First-principles data

* wurtzite GaN [P63mc], Li on Ga's site next to interstitial F, charge -2, spin 1/2, about Cs symmetry, nucleus: Ga with 4 N at 1.88 to 1.97 Å, 1.88 Å from the atom with the most spin: hybrid DFT (HSE06) ⁶⁹Ga quadrupolar coupling constant CQ 20.0 MHz, η 0.35, Voronoi spin population of the atom -0.003 electrons, atomic s spin population ρs (PAW sphere) -0.006 electrons, local p-channel spin population (PAW-sphere projection) -0.010 electrons, d-orbital spin population in the atom's PAW sphere 0.011 electrons